DFT results

α-cristobalite SiO₂(101) surface with 4.9 single silanol groups per nm², Mg atom (in C7H9MgO3; bonded to C, and to 3 O of the surface) of the adsorbed product of the step O-Mg(EtCp)* + O3 → O-Mg(EtCpO3)* (earlier: Mg(EtCp)2 binds at O-H and loses EtCp as EtCpH), adsorbate coverage of 0.61 per nm²
functional: r²SCAN+rVV10
remark: the product may have lower forms
d_Mg-C: 2.20 angstrom
shortest Mg–O bond length to the surface: 1.92 angstrom
Mg-O bond length to surface (max): 2.19 angstrom
height above the topmost non-hydrogen atom of the adsorbate-free surface: 0.4 angstrom